hexagonal BN, complex formed by an aluminum-for-boron substitution and a silicon-for-boron substitution, at the measured lattice, charge 0, spin 1/2, about C1 symmetry, nucleus: B with 3 N at 1.43 to 1.46 Å, 2.62 Å from the atom with the most spin / PBEsol on HSE06 geometries / ¹¹B Fermi contact term A_iso -1.34 MHz / ¹¹B anisotropic hyperfine constant b (A∥ = a + 2b) 0.57 MHz / e²qQ/h for ¹¹B 3.42 MHz / net unpaired spin inside the atomic Voronoi polyhedron 0.005 electrons